DFT results

With DD-PBE0 on HSE06 geometries, we obtain for a silicon–silicon defect pair (Si_Zr–Si_Zr) in monoclinic zirconium oxide (space group P2₁/c, no. 14) (-1 charge state, S = 1/2, symmetry close to C1) (remark: this charge is never the stable one) a total net spin on oxygen atoms of 0.31 electrons, a total net spin on silicon atoms of 0.01 electrons and a total net spin on zirconium atoms of 0.67 electrons.
With PBEsol on HSE06 geometries, we obtain for rhodium on the zinc site (Rh_Zn) in ZnO (zinc(II) oxide) (net charge +1, S = 1 spin state, roughly trigonal (C_3v)) a total net spin on oxygen atoms of 0.62 electrons, a total net spin on rhodium atoms of 1.28 electrons and a total net spin on zinc atoms of 0.10 electrons.
With DFT-HSE06, we obtain for a vacancy of O next to a vacancy of Y in cubic Y2O3 (space group Ia-3) (charge -2, spin 1/2, on the Y site with 6 O at a mean 2.28 Å, about C1 symmetry) a total net spin on oxygen atoms of 0.29 electrons and a total net spin on yttrium atoms of 0.71 electrons.
Calculations on osmium on the titanium site (Os_Ti) in tetragonal strontium titanium oxide (space group I4/mcm, no. 140) (charge -1, spin 1/2, about C4h symmetry) with DFT-HSE06 (remark: some of the distortion may be the host's own) yield a total net spin on oxygen atoms of 0.28 electrons, a total net spin on osmium atoms of 0.77 electrons, a total net spin on strontium atoms of 0.00 electrons and a total net spin on titanium atoms of -0.05 electrons.